{"formula": "amorphous-phase InGaZnO₄", "case": "O atom (bonded to 4 Zn; 2.86 Å from the defect) at an O vacancy with one H 4.0 Å away (charge -1; as H on metal; the missing O was bonded to 1 In, 1 Ga and 1 Zn; the metals nearest to the vacant site are Ga at 1.4 Å, In at 1.7 Å, Zn at 2.2 Å, Zn at 3.3 Å and In at 3.5 Å)", "xc": "HSE06 on r2SCAN geometries", "remark": "such values missed their lab check; a learned potential made the glass; metals trap two of the electrons, and in HSE06 such forms are almost never as stable as charge +1", "C_Q(¹⁷O) [MHz]": 2.43}